DFT results

At the PBE0-D3(BJ)/SMD//B3LYP-D4 level, the aqueous cleavage of the Si-C bond of Si(OH)2F-CH3 (a cluster model of a low-k organosilicate) by NH2O⁻ (3 further explicit waters, etchant at 1 mol/L, associative path) (remark: this method missed its lab check; B3LYP-D4 and ωB97M-V disagree, so the saddle may be misplaced) shows a Gibbs free energy barrier at 25 °C (largest rise from the reactants or any preceding minimum) of 150.6 kJ/mol and a lg(k/s⁻¹) per bond from Eyring theory at 25 °C and c(etchant) = 1 mol/L of -13.6.
At the PBE0-D3(BJ)/SMD//B3LYP-D4 level, the Si–C bond-breaking reaction between H2O and the organosilicate low-k model compound Si(OH)$_{3}$-CH$_{3}$ in the aqueous phase (microsolvated by 6 additional waters, in pure water, direct adduct-free channel, not the lowest channel located) (remark: this method missed its lab check) shows a Gibbs free energy barrier at 25 °C (largest rise from the reactants or any preceding minimum) of 198.2 kJ/mol.
At the ωB97M-V/C-PCM//B3LYP-D4 level, H$_{3}$PO$_{4}$-promoted Si–O bond cleavage by water in the gallium silicate cluster Si(OH)$_{3}$-OGa(OH)$_{2}$(H$_{2}$O) in aqueous solution (explicit solvation by 3 further H2O, 1 mol dm⁻³ etchant, by an associative mechanism) (remark: this method missed its lab check; B3LYP-D4 and ωB97M-V disagree, so the saddle may be misplaced; the metal has fewer neighbors than in many solids, so may react far more easily than its film; the metal may hold too few waters; forms with a further bridge, which can be much lower, were left out) shows a Gibbs free energy barrier at 25 °C (largest rise from the reactants or any preceding minimum) of 62.7 kJ/mol and a lg(k/s⁻¹) per bond from Eyring theory at 25 °C and c(etchant) = 1 mol/L of 1.8.
At the r2SCAN-D4/SMD//B3LYP-D4 level, the aqueous cleavage of the Sc-O bond of ScCl2(H2O)-OSc(OH)2(H2O) (a cluster model of Sc2O3) by HCl (3 further explicit waters, etchant at 1 mol/L, its parts already together, a path on which the metal first binds the new group) (remark: this method missed its lab check; the metal has fewer neighbors than in many solids, so may react far more easily than its film; the metal may hold too few waters; ωB97M-V's barriers on metals are below measured ones; forms with a further bridge, which can be much lower, were left out) shows a Gibbs free energy barrier at 25 °C (largest rise from the reactants or any preceding minimum) of 52.1 kJ/mol and a log10 k (Eyring, per bond, k in s⁻¹, 25 °C, 1 M preassociated etchant) of 3.7.
According to LC-ωPBE-D3(BJ)/SMD//B3LYP-D4, H$_{3}$O⁺-mediated Zr–O bond hydrolysis in Zr(OH)$_{3}$–OZr(OH)$_{3}$ (ZrO$_{2}$ cluster model) in aqueous solution (6 additional explicit water molecules, 1 M etchant, hydrolysis) (remark: this method missed its lab check; the metal has fewer neighbors than in many solids, so may react far more easily than its film; the metal may hold too few waters; ωB97M-V's barriers on metals are below measured ones; forms with a further bridge, which can be much lower, were left out) has a Gibbs free energy barrier at 25 °C (largest rise from the reactants or any preceding minimum) of 65.6 kJ/mol and a lg(k/s⁻¹) per bond from Eyring theory at 25 °C and c(etchant) = 1 mol/L of 1.3.
According to ωB97M-V/SMD//B3LYP-D4, the cleavage of the Si-O bond of SiH$_{2}$(SiH$_{3}$)-OH, a cluster model of silicon, by H₂O in aqueous solution (microsolvated by 3 additional waters, in pure water, direct adduct-free channel, not the lowest channel located) (remark: this method missed its lab check) has a Gibbs free energy barrier at 25 °C (largest rise from the reactants or any preceding minimum) of 95.9 kJ/mol.
According to LC-ωPBE-D3(BJ)/SMD//B3LYP-D4, the aqueous cleavage of the Si-N bond of Si(SiH3)2(NH2)-NHSiH3 (a cluster model of silicon-rich nitride) by F⁻ (explicit solvation by 3 further H2O, 1 mol dm⁻³ etchant, by an associative mechanism) (remark: this method missed its lab check; rough, as its top isn't a saddle; ωB97M-V's Si-N barriers are far below those from measured etch rates) has a Gibbs free energy barrier at 25 °C (largest rise from the reactants or any preceding minimum) of 88.2 kJ/mol and a lg(k/s⁻¹) per bond from Eyring theory at 25 °C and c(etchant) = 1 mol/L of -2.7.
According to ωB97M-V/C-PCM//B3LYP-D4, the aqueous cleavage of the Si-C bond of Si(OH)F2-CH2SiH3 (a cluster model of SiC or SiCO) by OH⁻ with N(CH3)4⁺ (associative mechanism, 3 additional explicit waters, preformed etchant complex at 1 mol/L) (remark: this method missed its lab check) has a Gibbs free energy barrier at 25 °C (largest rise from the reactants or any preceding minimum) of 129.6 kJ/mol and a log10 k (Eyring, per bond, k in s⁻¹, 25 °C, 1 M preassociated etchant) of -9.9.
At the r2SCAN-D4/SMD//B3LYP-D4 level, the aqueous cleavage of the Si-O bond of Si(C(CH3)3)(CH3)2-OSiH3 (a cluster model of a silylated oxide or low-k film) by HF (1 M etchant, +3 explicit H2O, direct reaction, no adduct formed) (remark: this method missed its lab check) shows a Gibbs free energy barrier at 25 °C (largest rise from the reactants or any preceding minimum) of 112.4 kJ/mol and a lg(k/s⁻¹) per bond from Eyring theory at 25 °C and c(etchant) = 1 mol/L of -6.9.
According to LC-ωPBE-D3(BJ)/SMD//B3LYP-D4, Si–O bond cleavage in SiF$_{3}$-OSiF$_{3}$ (a cluster model of SiO$_{2}$) by H$_{3}$PO$_{4}$ in aqueous solution (3 added explicit waters, c(etchant) = 1 mol/L, associative path instead of the lowest path located) (remark: this method missed its lab check) has a Gibbs free energy barrier at 25 °C (largest rise from the reactants or any preceding minimum) of 55.5 kJ/mol.
At the PBE0-D3(BJ)/SMD//B3LYP-D4 level, the aqueous cleavage of the In-O bond of In(OH)2(H2O)-OSn(OH)3 (a cluster model of an oxide of In, Ga, Zn or Sn, such as IGZO or ITO) by H2O2 (keeping its O-O bond) (alternative path (not the lowest found) with the incoming ligand adding to the metal first, 3 extra explicit waters, 1 M etchant) (remark: this method missed its lab check; the metal has fewer neighbors than in many solids, so may react far more easily than its film; the metal may hold too few waters; ωB97M-V's barriers on metals are below measured ones; forms with a further bridge, which can be much lower, were left out) shows a Gibbs free energy barrier at 25 °C (largest rise from the reactants or any preceding minimum) of 53.4 kJ/mol.
At the LC-ωPBE-D3(BJ)/SMD//B3LYP-D4 level, Si–O bond rupture by aqueous H$_{2}$F$_{3}$⁻ attack on borosilicate glass modeled as the Si(OH)$_{3}$–OB(OH)$_{3}$⁻ cluster (explicit solvation by 3 further H2O, 1 mol dm⁻³ etchant, by an associative mechanism) (remark: this method missed its lab check; continuum solvation is poor at so high a charge) shows a Gibbs free energy barrier at 25 °C (largest rise from the reactants or any preceding minimum) of 51.4 kJ/mol and a lg(k/s⁻¹) per bond from Eyring theory at 25 °C and c(etchant) = 1 mol/L of 3.8.
At the ωB97M-V/SMD//B3LYP-D4 level, the aqueous oxidation of the Ge-Si bond of GeH(SiH3)(OH)-SiH3 (a cluster model of SiGe) by peracetic acid with HF (3 further explicit waters, etchant at 1 mol/L, its parts already together, an alternative to the lowest path found, multistep oxidation) (remark: this method missed its lab check; ωB97M-V's barriers for Ge and SiGe are far above those from measured etch rates) shows a Gibbs free energy barrier at 25 °C (largest rise from the reactants or any preceding minimum) of 81.1 kJ/mol.
According to ωB97M-V/SMD//B3LYP-D4, the Si(CH$_{2}$OH)(OH)$_{2}$-OSiH$_{3}$ + HF Si-O bond-cleavage step in water, on a cluster model of a low-κ film or silane monolayer (explicit solvation by 3 further H2O, 1 mol dm⁻³ etchant, by an associative mechanism) (remark: this method missed its lab check) has a Gibbs free energy barrier at 25 °C (largest rise from the reactants or any preceding minimum) of 51.3 kJ/mol, a lg(k/s⁻¹) per bond from Eyring theory at 25 °C and c(etchant) = 1 mol/L of 3.8 and a log10 of the bimolecular Eyring rate constant per bond (L mol⁻¹ s⁻¹, 25 °C, dilute limit) of 3.8.
At the r2SCAN-D4/SMD//B3LYP-D4 level, the aqueous oxidation of the Si-As bond of SiH2(OH)-AsH2 (a cluster model of arsenic-doped silicon) by H2O2 with HF (microsolvated with 3 more H2O, 1 mol/L etchant, pre-formed etchant complex, alternative route, oxidation in several steps) (remark: this method missed its lab check) shows a Gibbs free energy barrier at 25 °C (largest rise from the reactants or any preceding minimum) of 43.5 kJ/mol.
At the ωB97M-V/C-PCM//B3LYP-D4 level, Cd–Te bond cleavage in Cd(OH)(H$_{2}$O)$_{2}$-TeH (a cluster model of CdTe) by OH⁻ in aqueous solution (3 additional explicit water molecules, 1 M etchant, hydrolysis) (remark: this method missed its lab check; the metal has fewer neighbors than in many solids, so may react far more easily than its film; the metal may hold too few waters; ωB97M-V's barriers on metals are below measured ones) shows a Gibbs free energy barrier at 25 °C (largest rise from the reactants or any preceding minimum) of 68.7 kJ/mol and a lg(k/s⁻¹) per bond from Eyring theory at 25 °C and c(etchant) = 1 mol/L of 0.8.